Calculated properties

Compound, Symmetry, Case, Theory, Remark, Result
rhombohedral NiAl₆(10-11) slab, R-3, d_slab = 13.8 Å, HSE, -, density of electronic states g(E) within roughly 0.2 eV on either side of the Fermi level 0.299 states/eV per atom
tetragonal Co₂PtNi, I4/mmm, -, HSE12s, -, density of electronic states g(E) within roughly 0.2 eV on either side of the Fermi level 0.408 states/eV per atom; spin polarisation in the vicinity of the Fermi level -55.45 %; maximum atom-resolved spin moment 2.430 μ_B
In3Te, Pnma, "(001) surface, 16.1 Å film", BEEF-vdW, doubtful, density of electronic states g(E) within roughly 0.2 eV on either side of the Fermi level 0.357 states/eV per atom
tetragonal V₅Mo₄Rh(1 0 1) slab, P4/mmm, d_slab = 8.9 Å, GGA-PBEsol, -, density of electronic states g(E) within roughly 0.2 eV on either side of the Fermi level 1.025 states/eV per atom
tetragonal Ir₂CoNi(1 0 0) slab, I-4m2, d_slab = 7.2 Å, r²SCAN, -, density of electronic states g(E) within roughly 0.2 eV on either side of the Fermi level 1.038 states/eV per atom; spin polarisation in the vicinity of the Fermi level -26.52 %; maximum atom-resolved spin moment 2.123 μ_B
Ir4Zn5, -, "(110) film, about 11 Å thick ({100} on the underlying cubic axes), with Ga for the outermost Zn", r²SCAN, -, density of electronic states g(E) within roughly 0.2 eV on either side of the Fermi level 0.624 states/eV per atom
TiCoAl4, -, "(010) film, about 10 Å thick (on the ordered crystal's own axes), with Ge for the outermost Al", r²SCAN, -, density of electronic states g(E) within roughly 0.2 eV on either side of the Fermi level 0.537 states/eV per atom
LaZr8, I4/mmm, -, TASK, -, density of electronic states g(E) within roughly 0.2 eV on either side of the Fermi level 1.253 states/eV per atom
tetragonal V₃Rh₂Pt, P4/mmm, -, r²SCAN, -, density of electronic states g(E) within roughly 0.2 eV on either side of the Fermi level 0.966 states/eV per atom
tetragonal LiBi, P4/mmm, -, optB86b-vdW, -, density of electronic states g(E) within roughly 0.2 eV on either side of the Fermi level 0.323 states/eV per atom; ⟨v_F⟩ 13.43 10⁵ m/s
tetragonal LaRu₂GeSi(1 0 0) slab, I4mm, d_slab = 4.2 Å, HSE12, -, density of electronic states g(E) within roughly 0.2 eV on either side of the Fermi level 0.533 states/eV per atom
monoclinic La₂PdGe₂, C2/m, -, rev-vdW-DF2, -, density of electronic states g(E) within roughly 0.2 eV on either side of the Fermi level 0.626 states/eV per atom
tetragonal Ir₄Pt₅, I4/mmm, -, r²SCAN, -, density of electronic states g(E) within roughly 0.2 eV on either side of the Fermi level 1.519 states/eV per atom
hexagonal MgScGa(10-10) slab, P6₃/mmc, d_slab = 4.1 Å, HSE12s, -, density of electronic states g(E) within roughly 0.2 eV on either side of the Fermi level 0.835 states/eV per atom
Ru4Ir4Ni, I4/mmm, "(001) surface, 3.8 Å film", GGA-PBEsol, -, density of electronic states g(E) within roughly 0.2 eV on either side of the Fermi level 1.842 states/eV per atom
monoclinic YPt₂In(0 1 0) slab, P2₁/m, d_slab = 6.5 Å, SOGGA, doubtful, density of electronic states g(E) within roughly 0.2 eV on either side of the Fermi level 0.491 states/eV per atom
orthorhombic Mo₂Si₃C₅(0 1 0) slab, Imm2, d_slab = 15.3 Å, DFT-LDA, -, density of electronic states g(E) within roughly 0.2 eV on either side of the Fermi level 0.552 states/eV per atom
tetragonal V₈Au(1 1 0) slab, I4/mmm, d_slab = 12.5 Å, GGA-PBEsol, -, density of electronic states g(E) within roughly 0.2 eV on either side of the Fermi level 1.356 states/eV per atom
ScPd4Ga2Al, R-3m, "(10-10) surface, 6.3 Å film", HSE, -, density of electronic states g(E) within roughly 0.2 eV on either side of the Fermi level 0.382 states/eV per atom
LaPt2Zn4, P42/mnm, "(001) surface, 10.5 Å film", r²SCAN, doubtful, density of electronic states g(E) within roughly 0.2 eV on either side of the Fermi level 0.506 states/eV per atom
ZrTiSi4, P-1, "(010) surface, 10.0 Å film", GGA-PBEsol, -, density of electronic states g(E) within roughly 0.2 eV on either side of the Fermi level 0.503 states/eV per atom
ScPdIn2, C2/m, "(110) surface, 11.2 Å film", HSE, -, density of electronic states g(E) within roughly 0.2 eV on either side of the Fermi level 0.548 states/eV per atom
epsilon-dititanium nitride(1 1 0) slab, P4₂/mnm, d_slab = 13.9 Å, BEEF-vdW, -, density of electronic states g(E) within roughly 0.2 eV on either side of the Fermi level 0.750 states/eV per atom
orthorhombic Hf₂Zr₂CN(1 0 0) slab, Cmmm, d_slab = 3.8 Å, r2SCAN+SOC, -, density of electronic states g(E) within roughly 0.2 eV on either side of the Fermi level 0.951 states/eV per atom
Pd3Te, -, "(110) film, about 14 Å thick, with Zr for the outermost Pd", r²SCAN, "doubtful: the cells may differ in a second way, such as a distortion that only some of them made, so their differences needn't come from the stated change", density of electronic states g(E) within roughly 0.2 eV on either side of the Fermi level 0.496 states/eV per atom
Zr3Au, P4/mmm, -, DFT-LDA, -, density of electronic states g(E) within roughly 0.2 eV on either side of the Fermi level 0.773 states/eV per atom
Zr₃NbPd₂, -, "slab cut parallel to the (110) plane, slab thickness ca. 10 Å, Miller indices {110} in the underlying cubic lattice, Cu substitution at the outermost Pd positions", HSE, -, density of electronic states g(E) within roughly 0.2 eV on either side of the Fermi level 1.013 states/eV per atom
MgSnP, -, "(100) film, about 9 Å thick (on the ordered crystal's own axes), with In for the outermost Mg", GGA-PBEsol, doubtful, density of electronic states g(E) within roughly 0.2 eV on either side of the Fermi level 0.572 states/eV per atom
tetragonal RhCoP(1 0 0) slab, P4/nmm, d_slab = 19.2 Å, GGA-PBEsol, -, density of electronic states g(E) within roughly 0.2 eV on either side of the Fermi level 0.869 states/eV per atom
tetragonal GdRuSi, P4/nmm, -, GGA-PBEsol, -, density of electronic states g(E) within roughly 0.2 eV on either side of the Fermi level 0.776 states/eV per atom; spin polarisation in the vicinity of the Fermi level -21.09 %; maximum atom-resolved spin moment 6.879 μ_B
tetragonal ordered PdGe₀.₅Si₀.₅, P4mm, -, r²SCAN, -, density of electronic states g(E) within roughly 0.2 eV on either side of the Fermi level 0.233 states/eV per atom; ⟨v_F⟩ 7.748 10⁵ m/s
Ta₅W₄Ru, -, "slab cut parallel to the (110) plane, t ≈ 9 Å, outermost Ru atoms replaced with Co", r²SCAN, -, density of electronic states g(E) within roughly 0.2 eV on either side of the Fermi level 0.786 states/eV per atom